DFT results

formula & symmetry & case & functional & remark & result \\
\hline
Cr-Ru-Ir-Ga compound CrRuIrGa & R3m & -1% strain applied along the [1$\bar{1}$00] axis & r²SCAN & doubtful: the average over energy may be far from the value at the Fermi level itself, and can even change the other way & electronic DOS in a window of about ±0.4 eV centered on the Fermi energy 0.275 states/eV per atom \\
La-Co-Ni-Ga compound LaCoNiGa$_{5}$ & C2/c & - & HSE06 & - & electronic DOS in a window of about ±0.4 eV centered on the Fermi energy 0.298 states/eV per atom \\
Ir-Pd-Ni compound IrPd$_{5}$Ni$_{6}$ & Pmm2 & - & PBEsol & - & electronic DOS in a window of about ±0.4 eV centered on the Fermi energy 1.646 states/eV per atom; spin polarisation in the vicinity of the Fermi level -43.54 %; largest local spin magnetic moment μ$_{spin}$ 0.803 μB \\
GePd$_{2}$SiTi$_{2}$ & P2$_{1}$/m & under 8 GPa & r²SCAN & doubtful: the average over energy may be far from the value at the Fermi level itself, and can even change the other way & electronic DOS in a window of about ±0.4 eV centered on the Fermi energy 0.375 states/eV per atom \\